When hexagonal MoAt3 (No. 193) is calculated with r2SCAN+rVV10, the valence-band hole effective mass within the ab plane is 3.4 m_e and the c-axis hole effective mass is 1.1 m_e.
When monoclinic Na2RuBr6 (No. 14) is calculated with r2SCAN+rVV10, the calculated VBM–CBM gap is 0.4 eV.
We ran r2SCAN+rVV10 on monoclinic Ba3AlP3 (No. 14) and found that its distance to the convex hull is 0.0 meV atom⁻¹, its atomization energy per atom is 4.26 eV/atom and its density is 4.16 g/cc.
When C10H10CaO8S2 (P-1) is calculated with r2SCAN+rVV10, the n(S 3p) per atom summed over filled states is 1.5 and the barycentre of the filled part of the S 3p band referenced to the valence band edge Ev is -7.16 eV.
When monoclinic C4H4BrCuO4PS (No. 14) is calculated with r2SCAN+rVV10 shifted to the HSE06 gap, the refractive index n (λ → ∞) is 1.80, the optical permittivity ε_opt is 3.25, the index of refraction at 589 nm is 1.84, the birefringence in the long-wavelength limit is 0.280, the birefringence (λ = 589 nm) is 0.299 and the Abbe number is 26.
We ran r2SCAN on orthorhombic CaAg2Zn (No. 62) and found that its electric field gradient Vzz at Zn is 4.10 ×10²¹ V/m², its quadrupole asymmetry parameter for zinc is 0.14, its Zn quadrupolar coupling magnitude is 12.1 MHz and its highest ν_NQR(Zn) is 3.62 MHz.
When orthorhombic Sc4InSbO (No. 63) is calculated with r2SCAN, the average partial charge on scandium by Bader partitioning is 1.43 e, the average partial charge on indium by Bader partitioning is -2.14 e, the average partial charge on antimony by Bader partitioning is -2.04 e and the average partial charge on oxygen by Bader partitioning is -1.54 e.
When triclinic C7H5ON (No. 2) is calculated with r2SCAN+rVV10, the electric field gradient Vzz at O is 14.8 ×10²¹ V/m², the quadrupole asymmetry parameter for oxygen is 0.62, the O quadrupolar coupling magnitude is 9.19 MHz, the highest ν_NQR(O) is 2.59 MHz, the electric field gradient Vzz at N is -6.89 ×10²¹ V/m² and the quadrupole asymmetry parameter for nitrogen is 0.21.